First-principles data

We ran r2SCAN ΔSCF on r2SCAN+rVV10 geometries on an F atom (in CHF2; bonded to C; one of 2 alike) of reacted CF2 (turned into CHF2 (with H from the slab, on C)) on α-cristobalite SiO2(101) with 4.9 Si-CH3 per nm² (coverage 0.61 per nm²) (remark: its lab check passed, but had no case like this; other products may be lower) and found that its F 1s binding energy (referenced to the vacuum level of the adsorbate-free surface, calibrated to one measured line) is 691.84 eV.
When the ligand transfer F* + In(CH3)3 → CH3* + InF(CH3)2, which hands CH3 to a top Hf atom (originally bonded to 5 F and 3 O) on fluorinated monoclinic HfO2(-111), with 18.3 F per nm² (1.31 nm² cell) is calculated with rev-vdW-DF2//r2SCAN+rVV10 (remark: r2SCAN+rVV10 missed its lab check on barriers; a barrierless path may exist; a lower path may exist; a more strongly bound state lies off this path; the starting site has a lower form; the surface is metastable, as it has a lower form), the overall barrier height with desorption, max(Ej − Ei) for state j after state i is 1.91 eV.